We ran r2SCAN on the (013) surface of TiW3B4 in Pmm2 and found that its surface formation energy is 3.07 J m⁻².

We ran r2SCAN+rVV10 on a (011)-oriented surface of Y2TeSe2 in Immm, no. 71 and found that its ionization potential (IP) is 5.81 eV.

When Sc2PdAg in Fm-3m, no. 225 is calculated with r2SCAN, the G is 33 GPa and the E is 89 GPa.

When interstitial Ni in AlZr4N3 in P63/mmc is calculated with r2SCAN, the binding energy for single-Ni insertion is 0.80 eV, the change in cell volume induced by one extra nickel atom is 3.7 Å³ and the Ni-induced change in net cell magnetic moment (one atom added) is 0.00 Bohr magnetons.

When a (0001)-oriented surface of BiNi2Te2 in P63/mmc, no. 194 (NSP calculation) is calculated with optB86b-vdW, the surface formation energy is 0.29 J m⁻².

When Hg8Zn7TiO16 in C2/m, no. 12 is calculated with r2SCANh, the net magnetization is 0.00 μB per atom.

We ran r2SCAN on a (20-21)-oriented surface of PrPdCd in P-62m, no. 189 and found that its surface formation energy is 1.04 J m⁻².

We ran HSE06 on Cu2CdSnTeSe3 in Cm, no. 8 and found that its calculated bandgap energy is 0.60 eV.

We ran r2SCAN on Hf6Zr3O in Cmc21, no. 36 and found that its bulk modulus B is 120 GPa.

We ran the study of doping limits (r2SCAN+rVV10, against HSE06's band edges) on Rb2SnTe5 in I4/mcm, no. 140 and found that its upper limit of the Fermi level under n-type doping, measured down from the CBM is 0.011 eV.

We ran r2SCAN+rVV10 on a (110)-oriented surface of HfRh3C in Pm-3m, no. 221 and found that its vacuum work function is 4.45 eV.

We ran r2SCAN on YMnO3 in P63cm, no. 185 and found that its heat of formation is -3.04 eV/atom.

When Ti8GeSi7 in P-1, no. 2 (compare: mixture) is calculated with RPBE against the same mixture relaxed again, the RPBE energy relative to the mixture of competing phases is 8 meV/atom.

When Ti5Re4Zn in P4/mmm is calculated with r2SCAN, the G is 75 GPa and the E is 200 GPa.

When spinel Dy2CdS4 is calculated with the study of doping limits (r2SCAN, against HSE06's band edges), the upper limit of the Fermi level under n-type doping, measured down from the CBM is -0.80 eV and the p-type Fermi level limit above Ev is 0.61 eV.

We ran r2SCAN+U (on a learned potential's structures, which DFT didn't relax again where its forces were small, with any size correction from that potential's own relaxations) on gamma-Ni2SiO4 (remark: here with no correction for the supercell's size) and found that its diffusion barrier of interstitial copper along the most favourable path is 0.169 eV.